Computed values

Q: What does DFT-r2SCAN give for the (001) surface of YCo2B2 in I4/mmm (no spin)?
A: The γ_surf is 2.02 J/m^2.

Q: What does DFT-PBEsol give for Hf4Zn2C3 in R-3m?
A: The theoretical density is 11.44 g/cm³ and the density of states at the Fermi energy is 0.37 per eV per atom.

Q: What does derived from HSE06, and from the study of doping limits (r2SCAN+rVV10, against HSE06's band edges) give for Au3NbSe4 in P-43m?
A: The energy difference between the n-type and p-type doping limits is 1.05 eV.

Q: What does ΔSCF r2SCAN give for OV⁰ in 3C-SiC with back C at (−1, −1, 0)% strain?
A: The ZPL energy is 1.172 eV.